DFT results

| compound | system | theory | remark | infrared intensity (per cell, field normal to the surface) [km/mol] |
|---|---|---|---|---|
| amorphous SiO2 surface with 4.1 OH groups per nm² | band of the bend of OH bonded to Si (mixed with the Si-O stretch of OH bonded to Si; motion of the slab's own bonds; one mode per cell) at the reacting site after the step O-H* + Si2Cl6 → O-Si(SiCl3)Cl2* + HCl (SiCl3 = trichlorosilyl), 1.5 nm² cell | rev-vdW-DF2 | not checked against measurements; one small patch, and a learned potential made the glass; the product may have lower forms | 46 |
| clean Si(111)-2×2 with adatoms | band of the Si-H stretch of SiH bonded to four Si (one mode per cell) at the reacting site after the step SiH4(g) → SiH3* + H* (at an adatom and the nearest rest atom (bare Si and bare Si)), 1.5 nm² cell | GGA-PBEsol | not checked against measurements; the product may have lower forms | 44 |